Calculated properties

Q: What does r2SCAN give for Ta on Ge's site in diamond-cubic Ge (Fd-3m)?
A: The distance from the Ta atom to its nearest neighbour, Ge (charge -1) is 2.50 Å and the displacement of the Ta atom from the lattice site (charge -1) is 0.06 Å.